With r2SCAN meta-GGA, we obtain for CuSiAsS (space group R3m) a largest ω_LO among the polar modes of 577 cm-1.